At the vdW-DF-cx level, cubic ScOs2 (#227) shows a ΔEf of -0.30 eV per atom.